Simulation summary

When a Zn atom (bonded to 4 O at 1.95 to 2.10 Å) in amorphous gallium-zinc oxide (5:1 Ga:Zn) (defect-free, quenched sample 7) is calculated with DFT-r2SCAN (remark: such values missed their lab check; a learned potential made the glass; the sign means little, as η is near 1), the ⁶⁷Zn C_Q is 17.6 MHz and the quadrupole asymmetry parameter η is 0.93.
When a surface O atom (bonded to 2 H and Al; donating an H bond to O; 0.3 Å below the adsorbate-free surface's top heavy atom) beside reacted SiMe3Cl (split into C3H9Si (on O) and Cl (on Al)) on hydroxylated (0001)-oriented α-Al2O3 slab with 5.1 singly coordinated and 5.1 bridging OH groups per nm² (coverage 0.73 per nm²) is calculated with r²SCAN on r²SCAN+rVV10 geometries (remark: other products may be lower), the initial-state Bader charge of O (no core hole) is -1.38 e and the atoms-in-molecules (AIM) charge on O with the core vacancy present and its charge counted is -0.85 e.
We ran LAK with a full core hole on r²SCAN geometries on an O atom (neighbours Zn at 1.90 Å (which has 3 O), Zn at 1.98 Å (4 O), Zn at 2.02 Å (4 O), In at 2.44 Å (6 O); 2.45 Å from the defect) at an O vacancy (charge +2; the missing O was bonded to 4 Zn; nearest metals Zn at 2.0 Å, Zn at 2.1 Å, Zn at 2.3 Å, Zn at 2.5 Å and Zn at 3.3 Å) in amorphous indium-zinc oxide (1:5 In:Zn) (remark: such values missed their lab check; a learned potential made the glass; includes a lasting rearrangement of the glass) and found that its O K-edge onset energy relative to that of the same atom in the defect-free cell is -0.45 eV and its defect-induced shift of the same atom's O K-edge absorption centroid is 0.21 eV.
When the aqueous cleavage of the Si-Si bond of SiH(OH)-Si on an edge of a ten-atom silicon cage capped with H, as on a (100) face (a cluster model of silicon), by water (helped by H3PO4) (3 further explicit waters, etchant at 1 mol/L, associative path) is calculated with ωB97M-V/SMD//B3LYP-D4 (remark: this method missed its lab check), the relative electronic energy of the pre-reactive complex (separated reactants set to zero) is -55.1 kJ mol⁻¹, the E_elec rel. to isolated reactants (TS1, Si-O formation, 2 × H transfer) is 25.0 kJ mol⁻¹, the Eel(INT1, adduct) − Eel(separated reactants) is 22.7 kJ mol⁻¹, the E_elec of the Si–Si cleavage transition state TS2 relative to the sum of the isolated reactant energies is 30.5 kJ mol⁻¹, the ΔEel(separated reactants → IM2, bond broken and new group on the central atom) is 23.6 kJ mol⁻¹ and the electronic energy of TS3 (2 H transfers) relative to the separated reactants is 35.8 kJ mol⁻¹.
When Si–H bond scission by HF(aq) in the Si(SiH3)3–H cluster model of Si (no further explicit waters, etchant at 1 mol/L, direct path with no adduct) is calculated with PBE0-D3(BJ)/SMD//B3LYP-D4 (remark: this method missed its lab check; the change with temperature is unreliable), the log10 of the Eyring rate constant per bond (s⁻¹) at 80 °C and 1 M etchant is -13.8.
When gaseous As(NEtMe)2(OH) (name: bis(ethylmethylamino)(hydroxy)arsine) is calculated with r²SCAN-D4//ωB97X-D3(BJ) (remark: not checked against measurements), the vertical ionisation energy (VIE) is 7.48 eV and the first adiabatic ionization energy is 7.01 eV.
When gaseous Co(CO)2(NO)(NMe3) (name: dicarbonyl(nitrosyl)(trimethylamine)cobalt) is calculated with binary-encounter-Bethe (BEB) theory on Hartree-Fock orbitals with an ωB97M-V threshold (remark: not checked against measurements; its ionization threshold is unsure; spin-contaminated), the maximum of the total ionization cross section σ_ion(E) for electron collisions is 20.2 Å² and the electron energy E_max at peak ionization cross section is 94 eV.
We ran transition-state theory on r²SCAN+rVV10 with PBEsol's prefactor on an individual Ag adatom at the Hf(0001) B-step with triangular microfacets (remark: this method missed its lab check on barriers; the slab's magnetism may be an artefact) and found that its step-down hop rate per path at 25 °C is 0.75 s⁻¹, its step-down hop rate per path at 100 °C is 220 s⁻¹, its step-down hop rate per path at 250 °C is 140000 s⁻¹ and its step-down hop rate per path at 400 °C is 5.2e+06 s⁻¹.